## tetragonal GaIrRhZr (I-4m2)
DFT (r2SCAN) results
R(450 nm): 51 %
R(550 nm): 50 %
R(633 nm): 47 %
R(650 nm): 48 %

## hexagonal AlB4V (P6/mmm)
DFT (r2SCAN) results
R(450 nm): 48 %
R(550 nm): 55 %
R(633 nm): 53 %
R(650 nm): 54 %

## WIr2Zn2 (Cmmm)
DFT (r2SCAN) results
R(450 nm): 60 %
R(550 nm): 57 %
R(633 nm): 58 %
R(650 nm): 58 %

## monoclinic Pd2TaTe3 (P2_1/m)
r2SCAN+rVV10 results
R(450 nm): 42 %
R(550 nm): 42 %
R(633 nm): 40 %
R(650 nm): 40 %

## hexagonal CaNi4Sn2Y (P-6m2)
DFT (r2SCAN) results
R(450 nm): 44 %
R(550 nm): 45 %
R(633 nm): 51 %
R(650 nm): 53 %

## tetragonal Co2O5P (I4_1/amd)
r2SCAN+U results
R(450 nm): 7 %
R(550 nm): 6 %
R(633 nm): 11 %
R(650 nm): 11 %

## tetragonal BaLaMg2Ru (P4/mmm)
DFT (r2SCAN) results
R(450 nm): 42 %
R(550 nm): 46 %
R(633 nm): 43 %
R(650 nm): 42 %

## tetragonal MnRh5Ti4 (P4/mmm)
DFT (r2SCAN) results
R(450 nm): 49 %
R(550 nm): 46 %
R(633 nm): 47 %
R(650 nm): 48 %

## orthorhombic GaNi2Y2 (Cmmm)
DFT (r2SCAN) results
R(450 nm): 51 %
R(550 nm): 54 %
R(633 nm): 58 %
R(650 nm): 58 %

## hexagonal C2RhSeTi4 (P-6m2)
DFT (r2SCAN) results
R(450 nm): 44 %
R(550 nm): 50 %
R(633 nm): 47 %
R(650 nm): 47 %

## orthorhombic CaIn6Mg6 (Immm)
DFT (r2SCAN) results
R(450 nm): 78 %
R(550 nm): 78 %
R(633 nm): 76 %
R(650 nm): 76 %

## Heusler ErPd2Sn
DFT (r2SCAN) results
R(450 nm): 27 %
R(550 nm): 57 %
R(633 nm): 59 %
R(650 nm): 61 %